Computed values

BiSbS₃, two-dimensional crystal
functional: PBE0@PBE
remark: doubtful
E_vac − E_CBM: 4.88 eV

Sc₂SeTe₂, two-dimensional crystal
functional: DFT-PBEsol
calculated bandgap energy: 0.55 eV

tungsten titanium carbide WTi₃C₄ (R3̄m), (0001) biaxial strain, ε = -2%
functional: DFT-PBEsol
density of states within about 0.2 eV of the Fermi energy: 0.260 states/eV per atom
energy relative to the unstrained structure: 16.00 meV atom⁻¹
half-trace of the in-plane stress tensor (compression negative): -13.15 GPa

Sn2GeSiO8 (Cmm2), -1.5% biaxial strain in the (010) plane
functional: rigid-ion Morse (force field)
wavenumber of the lowest-lying optical phonon at the Brillouin zone centre (negative if imaginary): 160.9 cm^-1

vacancy-ordered double perovskite Cs2WCl6 (Fm-3m)
functional: DFT-PBEsol
density of states within about 0.2 eV of the Fermi energy: 1.296 states/eV per atom
Hill shear modulus: 6.51 GPa
Hill Young's modulus EH: 16.68 GPa
elastic constant C11: 19.46 GPa
elastic constant C12: 9.36 GPa
elastic constant C44: 7.71 GPa

Au-Cu-Al compound AuCuAl₂ (P3̄m1)
functional: AM05
density of states within about 0.2 eV of the Fermi energy: 0.384 states/eV per atom
Fermi velocity averaged over the Fermi surface: 9.671 10⁵ m/s

tantalum tungsten molybdenum silicide TaWMo₂Si₈ (Pmmm)
functional: SCAN
calculated bandgap energy: 0.00 eV

LuOBiS₂ (P4/nmm)
functional: PBE+D3(BJ)
remark: doubtful
one-third of the trace of the high-frequency dielectric tensor: 14.30
static refractive index n(0) averaged over directions: 3.781

sodium lithium fluoride NaLi₂F₃ (Immm), under an applied pressure of 3 GPa
functional: DFT-PBEsol
a: 2.904 Å
unit-cell parameter b: 4.283 Å
c lattice constant: 8.870 Å
mass per unit volume: 2.826 g/cc
mean NN distance: 1.993 Å
shortest Na–neighbor distance in the first coordination shell: 2.142 Å

K3SbS3 (R3c)
functional: PET-OMAD-S (machine-learned potential)
remark: without LO-TO splitting
highest optical phonon frequency at Γ: 320 cm^-1

Sr2HfTiO6 (I4/m), on the lattice of Sr2HfZrO6
functional: LDA+U
remark: doubtful
reciprocal of the direction-averaged inverse hole effective mass: 1.750 m_0

monoclinic gallium oxide, uniaxially strained by +4.5% along [100]
functional: DFT-r2SCAN
calculated Eg (direct): 2.761 eV
experiment: unstrained Ga2O3 (β, C2/m): smallest direct gap = 4.9 eV (ARPES)

HfTiVN3 (I4mm), -1.2% biaxial strain in the (001) plane
functional: DFT-PBEsol
V/N: 9.7 Å3/atom

niobium zirconium molybdenum nitride NbZr₂Mo₃N₆ (P3m1)
functional: revPBE
calculated bandgap energy: 0.00 eV

ZrHfPbBaO₆ (Pmmm)
functional: DFT-r2SCAN
a: 4.170 Å
unit-cell parameter b: 5.894 Å
c lattice constant: 5.895 Å
mass per unit volume: 8.141 g/cc
mean NN distance: 2.253 Å
shortest Pb–neighbor distance in the first coordination shell: 2.947 Å

InGaSeTe (Ima2)
functional: DFT-PBEsol
formation energy: -0.36 eV/atom